crystal	case	functional	remark	E_CBM - E(+1/0) [eV]	E(+1/-1) - E_VBM [eV]	E(+1/0) - E_VBM [eV]
single N-for-O substitution in amorphous-phase InGaZnO4	oxygen position formerly bound to gallium (1.89 Å), zinc (1.95 Å) and indium (2.12 Å)	HSE06 (relaxed in HSE06)	a learned potential made the glass; not checked against measurements, and a related check on crystals missed; one site in one model; includes a lasting rearrangement of the glass	0.96	1.49	1.49